Simulation summary

formula & case & theory & remark & dopant segregation energy with respect to the film centre (negative if favourable) [eV per N] \\
\hline
a free-standing (-111) film of 6 cation layers cut from monoclinic (P21/c) HfO2 & bare, doped with 2 N for O and 1 O vacancy per 44 Å² cell, dopants in the second cation layer & LDA on r²SCAN+rVV10 geometries & the same calculation in r2SCAN+rVV10 missed its lab check & -0.159 \\
freestanding Hf$_{0.5}$Zr$_{0.5}$O$_{2}$ membrane with (001) faces and 6 cation layers, derived from the polar oIII polymorph (Pca2_1) & polar axis c, Hf and Zr in alternate planes, 1×2 cell, with 2 × (OH⁻ added on the positive face and H⁺ added on the negative face), doped with 2 N for O and 1 O vacancy per 53 Å² cell, dopants in the outermost cation layer at the polarization's negative face & LDA on r²SCAN+rVV10 geometries & the same calculation in r2SCAN+rVV10 missed its lab check; includes a lasting rearrangement of the host; includes the doped film's leaving its phase with the dopants in the middle & -0.677 \\
freestanding ZrO$_{2}$ membrane with (001) faces and 6 cation layers, derived from the polar oIII polymorph (Pca2_1) & polar axis c, 1×2 cell, with 2 × (OH⁻ added on the positive face and H⁺ added on the negative face), doped with 2 N for O and 1 O vacancy per 53 Å² cell, dopants in the outermost cation layer at the polarization's negative face & r²SCAN on r²SCAN+rVV10 geometries & the same calculation in r2SCAN+rVV10 missed its lab check; the doped film is only metastable with the dopants in the middle & -1.155 \\